Benchmark for NaH3Se2O6 (P21/c)

Density: experiment: 3.18 g/cm³ (298 K, X-ray density, X-ray diffraction); 3.2 g/cm³ (298 K, directly measured density) | calculated: r2SCAN+rVV10 3.39 g/cm³; r2SCAN 3.24 g/cm³
Band gap: experiment: 4.95 eV (optical gap, α, single crystal, 293 K, optical absorption edge) | calculated: rVV10 3.82 eV; HLE17, on the r2SCAN structure 4.92 eV; PBEsol 4.23 eV; LAK, on the r2SCAN structure 4.81 eV; PBE0 6.76 eV; QSGW with the vertex, on the r2SCAN structure 8.33 eV; r2SCAN with spin-orbit coupling, on the r2SCAN structure 4.75 eV; vdW-DF3-opt2 4.05 eV; r2SCAN 4.74 eV; GW (G₀W₀@r2SCAN) 7.34 eV; B3LYP, on the r2SCAN structure 6.15 eV; mTASK, on the r2SCAN structure 5.79 eV; HSE06 5.77 eV; LDA 4.21 eV
Formation energy: experiment: -1316.6 kJ/mol, or -1.1372 eV/atom (formation enthalpy, single crystal, 298.15 K, solution/reaction calorimetry) | calculated: HSE06+D3 -1.072 eV/atom; rev-vdW-DF2 -1.082 eV/atom; PBEsol -1.112 eV/atom; BEEF-vdW -0.99 eV/atom; vdW-DF3-opt2 -1.111 eV/atom; BLYP -0.99 eV/atom; PBE0 -1.032 eV/atom; HSE06 -1.03 eV/atom; LDA -1.306 eV/atom; B3LYP -1.024 eV/atom; rVV10 -1.097 eV/atom; r2SCAN -1.077 eV/atom; PBE -1.035 eV/atom; LAK -1.106 eV/atom